DFT results

HfGeO4 (hafnium germanate) (space group P21/c) was studied in MACE-MPA-0 (machine-learned potential), where its E_f equals -2.7 eV per atom.
Within DFT-LDA, Hf2TeOH2Br2 (space group Pm) (remark: doubtful: it includes the strain energy of another functional's geometry) is found to have an E_f of -1.6 eV per atom.
Within PET-OMat-S (machine-learned potential), CdZr3C2 (space group P63/mmc) is found to have an E_f of -0.7 eV per atom.
the Ta-Mn-Pd compound TaMnPd6 (space group P4/mmm) was studied in DFT (PBEsol), where its E_f equals -0.4 eV per atom.
Mn4Ga2GeC (space group P-3m1) was studied in DFT (PBEsol), where its E_f equals -0.1 eV per atom.
lead copper oxide (PbCu3O4) (space group Pc) was studied in DFT-LDA (remark: doubtful: it includes the strain energy of another functional's geometry), where its E_f equals -0.7 eV per atom.
Within rev-vdW-DF2, AlGeTe3 (space group P-31m) is found to have an E_f of -0.2 eV per atom.
Within DFT (r2SCAN), cesium thallium copper fluoride (CsTlCu2F4) (space group I222) is found to have an E_f of -1.8 eV per atom.